OS₂Tb₂ (space group P2₁/c, No. 14), at 300 K
functional: DFT (r2SCAN)
heat-carrier mean free path (median): 44 nm
median v_g (heat carriers): 2.3 km s⁻¹
median lifetime of the phonons responsible for heat conduction: 17 ps

Ga₂Te₅ (digallium pentatelluride) (space group C2/m, No. 12)
functional: r2SCAN+rVV10
dν/dP of the highest-wavenumber mode: 2.3 cm-1/GPa
Grüneisen parameter of the highest-frequency mode: 0.17
lowest mode gamma of vibrations at 50 cm-1 or higher: -0.2
incompressibility: 19 GPa

perovskite CoF₃Tl, at 300 K
functional: r2SCAN+U
phonon frequency at 50% of cumulative κ_lat (grain size 100 nm): 131 cm^-1
phonon frequency at 90% of cumulative κ_lat (grain size 100 nm): 284 cm^-1

CuNa₅O₂S (space group P4/mmm, No. 123)
functional: DFT (r2SCAN)
strongest IR peak position: 664 cm^-1
intensity of the strongest IR band: 730 km/mol
total infrared intensity: 2090 km/mol
highest polar LO phonon frequency: 719 cm^-1

Rh₂Th (space group P6₃/mmc, No. 194)
functional: r2SCAN+SOC
remark: The undoped crystal's own electrons and holes change the coefficient by 10 μV/K or more up to 10²¹ per cm³ at 300 K, up to 10²¹ at 600 K and up to 10²¹ at 900 K, and the second set's often at heavier doping and lower temperature too. Those values, of which some even have their sign reversed, hang on the overlap, and on giving electrons and holes the same relaxation time. HSE06 gives these bands no gap
intrinsic σ/τ at 300 K: 78 ×10¹⁸ per Ω m s
intrinsic σ/τ at 600 K: 81 ×10¹⁸ per Ω m s
intrinsic σ/τ at 900 K: 86 ×10¹⁸ per Ω m s

Ba2MnAs2 (space group Ibam), at 600 K
functional: r2SCAN+rVV10
κ_L along a in a single 100 nm grain: 0.72 W m-1 K-1
phonon thermal conductivity in the b direction inside one 100 nm grain: 0.59 W m-1 K-1
single-grain lattice thermal conductivity κ_l (c axis, 100 nm grain): 1.1 W m-1 K-1

Ag₂BeSe₄Sn (space group I4̄, No. 82), free carriers (electrons)
functional: r2SCAN+SOC
remark: The undoped crystal's own electrons and holes change the coefficient by 10 μV/K or more up to 10¹⁸ per cm³ at 900 K, and the second set's often at heavier doping and lower temperature too. Those values hang on the gap, and on giving electrons and holes the same relaxation time. r2SCAN usually makes a gap too narrow. HSE06 gives these bands a gap of 1.39 eV
peak relaxation-time-normalized power factor at 300 K with S at least 100 μV K⁻¹ in absolute value: 1.4 ×10¹⁰ W/(m K² s)
peak relaxation-time-normalized power factor at 600 K with S at least 100 μV K⁻¹ in absolute value: 3.8 ×10¹⁰ W/(m K² s)
peak relaxation-time-normalized power factor at 900 K with S at least 100 μV K⁻¹ in absolute value: 17 ×10¹⁰ W/(m K² s)

AgZn2AlTe4 (space group I-42m)
functional: DFT (r2SCAN)
temperature derivative of the valence band maximum energy at 300 K without thermal expansion: 0.08 meV/K
shift of the valence band top due to zero-point vibrations in a fixed cell: 18 meV
fixed-lattice ΔE_VBM(300 K): 34 meV

Cu₂In₂S₃Te (space group C2, No. 5)
functional: DFT (r2SCAN)
strongest IR peak position: 302 cm^-1
intensity of the strongest IR band: 318 km/mol
total infrared intensity: 1914 km/mol
highest polar LO phonon frequency: 322 cm^-1

BaMgP₂Sr (space group Cmc2₁, No. 36), free carriers (electrons)
functional: r2SCAN+SOC
Seebeck coefficient (1e+18 cm⁻³ doping, 900 K): -558 μV/K
Seebeck coefficient (1e+19 cm⁻³ doping, 900 K): -362 μV/K
Seebeck coefficient (1e+20 cm⁻³ doping, 900 K): -183 μV/K
Seebeck coefficient (1e+21 cm⁻³ doping, 900 K): -90 μV/K

ordered ZnSe₀.₂₅S₀.₇₅ (space group R3m, No. 160), holes
functional: HSE06+SOC
Seebeck coefficient (1e+18 cm⁻³ doping, 600 K): 529 μV/K
Seebeck coefficient (1e+19 cm⁻³ doping, 600 K): 332 μV/K
Seebeck coefficient (1e+20 cm⁻³ doping, 600 K): 151 μV/K
Seebeck coefficient (1e+21 cm⁻³ doping, 600 K): 60 μV/K

Ca₂O₆SbY (space group R3, No. 146)
functional: DFT (r2SCAN)
calculated band gap of the nonpolar reference structure: 4.79 eV

AlCuHfS₄ (space group Imma, No. 74), at 300 K
functional: DFT (r2SCAN)
κ_L along a in a single 100 nm grain: 2.3 W m-1 K-1
phonon thermal conductivity in the b direction inside one 100 nm grain: 2.4 W m-1 K-1
single-grain lattice thermal conductivity κ_l (c axis, 100 nm grain): 1.6 W m-1 K-1

Ca₂OSb₂Sr₂ (space group I4/mmm, No. 139)
functional: r2SCAN and r2SCAN+rVV10
highest polar LO phonon frequency: 350 cm^-1

Be₂O₇Rb₂Si₂ (space group Pnn2, No. 34)
functional: DFT (r2SCAN)
remark: signs depend on the cell's orientation
piezoelectric coefficient e15: -0.01 C/m²
piezoelectric coefficient e24: -0.01 C/m²
piezoelectric coefficient e31: 0.03 C/m²
piezoelectric coefficient e32: 0.05 C/m²
piezoelectric coefficient e33: 0.05 C/m²

ordered AgBSe₀.₅S₁.₅ (space group C2, No. 5), holes
functional: HSE06+SOC
peak relaxation-time-normalized power factor at 300 K with S at least 100 μV K⁻¹ in absolute value: 21 ×10¹⁰ W/(m K² s)

BaF₆SnZn (space group P3, No. 143)
functional: DFT (r2SCAN)
optical dielectric constant: 2.81
lattice contribution to the static dielectric constant: 31.6
n: 1.68
refractive index anisotropy (Δn): 0.077
reflectivity below the band gap: 0.064
high-frequency polarizability α_∞: 12.1 Å³ per formula unit

Li2W2O7 (space group P-1)
functional: DFT (r2SCAN)
F_vib(50 K): 75 meV atom⁻¹
F_vib(100 K): 74 meV atom⁻¹
F_vib(200 K): 65 meV atom⁻¹
F_vib(298 K): 50 meV atom⁻¹
F_vib(600 K): -32 meV atom⁻¹
F_vib(1000 K): -195 meV atom⁻¹

La3FeInS7 (space group P63)
functional: r2SCAN and HSE06
elastic stiffness constant C11: 94.4 GPa
elastic stiffness constant C12: 37.8 GPa
elastic stiffness constant C13: 41.9 GPa
elastic stiffness constant C33: 71.1 GPa
elastic stiffness constant C44: 27.7 GPa

As₂Ba₂CoO₈ (space group P1̄, No. 2)
functional: r2SCAN+U
√⟨u_a²⟩ of As at 298 K: 0.078 Å
root-mean-square displacement of arsenic atoms along b at 298 K: 0.089 Å
rms vibrational amplitude of arsenic in the c direction at 298 K: 0.084 Å
√⟨u_a²⟩ of O at 298 K: 0.110 Å
root-mean-square displacement of oxygen atoms along b at 298 K: 0.118 Å
rms vibrational amplitude of oxygen in the c direction at 298 K: 0.113 Å

BaPdF4 (space group I4/mcm), at 300 K
functional: DFT (r2SCAN)
phonon frequency at which cumulative κ_lat reaches 50% of the total: 36 cm^-1
phonon frequency at which cumulative κ_lat reaches 90% of the total: 109 cm^-1

Al₃BC (space group P6₃/mmc, No. 194), holes
functional: HSE06+SOC
peak thermoelectric power factor per relaxation time at 300 K: 12 ×10¹⁰ W/(m K² s)
peak thermoelectric power factor per relaxation time at 600 K: 35 ×10¹⁰ W/(m K² s)
peak thermoelectric power factor per relaxation time at 900 K: 57 ×10¹⁰ W/(m K² s)

CGeLa₂O₇ (space group P1̄, No. 2), at 600 K
functional: DFT (r2SCAN)
phonon frequency at which cumulative κ_lat reaches 50% of the total: 51 cm^-1
phonon frequency at which cumulative κ_lat reaches 90% of the total: 271 cm^-1

F₆NaRb₂Ti (space group Immm, No. 71)
functional: r2SCAN+U and HSE06
optical dielectric constant: 2.11
lattice contribution to the static dielectric constant: 4.42
n: 1.45
refractive index anisotropy (Δn): 0.004
reflectivity below the band gap: 0.034
high-frequency polarizability α_∞: 9.88 Å³ per formula unit

AlC₃Nb₄ MAX phase
functional: DFT (r2SCAN)
electron-phonon coupling parameter λ_ep: 0.38
proportion of the total e-ph coupling strength λ carried by the three lowest-lying branches: 14 %
T_c: 0.32 K
anisotropic T_c: 0.40 K
McMillan T_c: 0.38 K
Tc (Allen-Dynes): 0.38 K

Se2S (space group C2), at 300 K
functional: r2SCAN+rVV10
size of cubic forces relative to harmonic forces in per cent for classical thermal motion: 20
% of heat-carrying phonon scattering from 4ph processes: 13
percentage contribution of tunneling to thermal conductivity: 3

HgTeO₃ (mercury(II) tellurite) (space group P1̄, No. 2), holes
functional: r2SCAN+SOC
Seebeck coefficient (1e+18 cm⁻³ doping, 600 K): 699 μV/K
Seebeck coefficient (1e+19 cm⁻³ doping, 600 K): 500 μV/K
Seebeck coefficient (1e+20 cm⁻³ doping, 600 K): 304 μV/K
Seebeck coefficient (1e+21 cm⁻³ doping, 600 K): 128 μV/K

CuS₂ (copper disulfide) (space group Pnnm, No. 58)
functional: DFT (r2SCAN)
resistivity at 300 K with current parallel to a: 17 μΩ-cm
ρ_b(300 K): 25 μΩ-cm
resistivity parallel to c at 300 K: 24 μΩ-cm

Ba₂NiO₁₂Te₃ (space group R3̄m, No. 166)
functional: r2SCAN+U
volume per atom: 14.4 Å³/atom

AlCa₂S₅Sc (space group Cmc2₁, No. 36), at 600 K
functional: DFT (r2SCAN)
κ_L along a in a single 100 nm grain: 1.9 W m-1 K-1
phonon thermal conductivity in the b direction inside one 100 nm grain: 0.70 W m-1 K-1
single-grain lattice thermal conductivity κ_l (c axis, 100 nm grain): 0.71 W m-1 K-1

CrO₄RhZn (space group Imma, No. 74)
functional: hybrid DFT (HSE06)
optical dielectric constant: 4.99
n: 2.23
refractive index anisotropy (Δn): 0.111
reflectivity below the band gap: 0.145
high-frequency polarizability α_∞: 10.2 Å³ per formula unit

In₂Li₂S₆Si (space group Cc, No. 9)
functional: DFT (r2SCAN)
largest linear electro-optic coefficient: 1.94 pm/V
maximum electro-optic figure of merit n³r: 19.8 pm/V
maximum n³r/ε with ε along the applied field: 2.03 pm/V